| Crystal | Case | Method | Remark | Result |
|---|---|---|---|---|
| thermal ALD of NiAl on Al-terminated NiAl(100) from Ni(dmap)2, then Al(CH3)2Cl, then H2 | doses: 10 Pa for 2 s then 100 Pa for 10 s then 100 Pa for 10 s, with 5 s purges, dmap: 1-dimethylamino-2-propoxide | a mean-field microkinetic model on optB88-vdW//rev-vdW-DF2 (worse than guessing on published processes) | this model missed its lab check; growth from the precursor alone may be false; the precursor already loosens a ligand as it lands; the model has no sink for the precursor's carbon, so any that stays limits growth; saturation is unsure, as dense layers rebuild the surface; unlimited, CVD-like growth from an endless supply of gas, off the film's composition, with solid Al2O3 favoured | net Al growth per cycle (400 °C) 300 atoms/nm²; net Ni growth per cycle (400 °C) 120000 atoms/nm² |
| thermal atomic layer deposition of Ni2Al3 from sequential pulses of Ni(CO)4 and AlH3(N(CH3)3) on the Al-terminated Ni2Al3(10-11) surface | doses: 10 Pa for 2 s then 100 Pa for 10 s, with 5 s purges | a mean-field microkinetic model on rev-vdW-DF2 (worse than guessing on published processes) | this model missed its lab check; growth from the precursor alone may be false; the model has no sink for the precursor's carbon, so any that stays limits growth; saturation is unsure, as dense layers rebuild the surface; the cycles deposit an excess of the co-reactant's metal, with solid Al2O3 favoured; the co-reactant alone keeps depositing its own metal | net Al growth per cycle (100 °C) 6700 atoms/nm²; net Ni growth per cycle (100 °C) 0.094 atoms/nm² |
| thermal ALD of RuAl on Al/Ru-terminated RuAl(110) using RuCl4 and then Al(C2H5)3 | doses: 10 Pa for 2 s then 100 Pa for 10 s, with 5 s purges | a mean-field microkinetic model on optB88-vdW//rev-vdW-DF2 (worse than guessing on published processes) | this model missed its lab check; growth from the precursor alone may be false; the cycles deposit an excess of the co-reactant's metal, off the film's composition, with solid C favoured; the amount may depend on the film's assumed reach | net Al growth per cycle (300 °C) 62 atoms/nm²; net Ru growth per cycle (300 °C) 21 atoms/nm² |
| thermal ALD of CuAl on Al/Cu-terminated η2-CuAl(001) (axes b < c < a) from Cu(dmap)2, then Al(CH3CH(CH2)CH3)3 | doses: 10 Pa for 2 s then 100 Pa for 10 s, with 5 s purges, dmap: 1-dimethylamino-2-propoxide | a mean-field microkinetic model on r2SCAN+rVV10//rev-vdW-DF2 (worse than guessing on published processes) | this model missed its lab check; growth from the precursor alone may be false; the precursor already loosens a ligand as it lands; the model has no sink for the precursor's carbon, so any that stays limits growth; saturation is unsure, as dense layers rebuild the surface; unlimited, CVD-like growth from an endless supply of gas, off the film's composition, with solid C favoured; the co-reactant alone keeps depositing its own metal | net Al growth per cycle (400 °C) 86000 atoms/nm²; net Cu growth per cycle (400 °C) 290 atoms/nm² |